amorphous SiO2 with 2.1 OSiMe3 and 2.1 OH per nm², one impact of a neutral 25 eV Ar atom, incident along the normal, aimed at a point 0.1 Å from the highest Si atom, on a line that passes 1.55 Å from H 1.8 Å above the top and 1.67 Å from H 1.9 Å above the top, slab at 0 K, at the moment of the greatest force on the projectile by r2SCAN molecular dynamics (remark: one trajectory, not a mean; a learned potential made the glass) -> force on the projectile 36.4 eV/Å, distance from the projectile to the nearest Si atom 1.57 Å, depth of the projectile (below the host's highest atom, negative above it) -1.45 Å